Simulation summary

r2SCAN predicts that Sc₂Mg₂Cu₂AuZn (P4̄m2) has a mean Bader charge (Sc) of 1.52 e, a mean Bader charge (Mg) of 1.56 e, a mean Bader charge (Cu) of -1.29 e, a mean Bader charge (Au) of -2.09 e and a mean Bader charge (Zn) of -1.47 e.
r²SCAN+rVV10 predicts that TaSe₃ (P2₁/m) has a mean Bader charge (Ta) of 1.83 e and a mean Bader charge (Se) of -0.61 e.
r2SCAN predicts that Mg₄Pt₂Ga₃ (C2/m) has an interband ε2 (3 eV) of 12 and an interband ε2 (5 eV) of 6.0.
r2SCAN gives Zn2ScSbO6 (R3) an elastic constant (C11) of 326 GPa, an elastic constant (C12) of 151 GPa, an elastic constant (C13) of 122 GPa, an elastic constant (C33) of 269 GPa, an elastic constant (C44) of 80.2 GPa and an elastic constant (C14) of -3.7 GPa.
r²SCAN+rVV10 shifted to the HSE06 gap predicts that Rb₃Nd₂TbTe₆ (C2/m) has a refractive index at long wavelengths of 2.48, an electronic permittivity of 6.15, a refractive index at 589 nm of 2.80, a birefringence at long wavelengths of 0.167, a birefringence at 589 nm of 0.313 and an onset of direct absorption at 1 per μm of 2.70 eV.
r2SCAN gives ZnGeAs₂ (P4̄m2) a mean Bader basin volume (Zn) of 15.6 Å³, a mean Bader basin volume (Ge) of 19.7 Å³ and a mean Bader basin volume (As) of 27.4 Å³.
r2SCAN predicts that V3W3Al (P-1) has a states at Fermi level with spin-orbit coupling of 0.84 per eV per atom and a cohesive energy with spin-orbit coupling of 5.81 eV/atom.
r²SCAN+rVV10 predicts that C₇H₇Cl₂N (P2₁/c) has an energy above hull of 250 meV/atom, a cohesive energy of 4.69 eV/atom and a density of 1.62 g/cm³.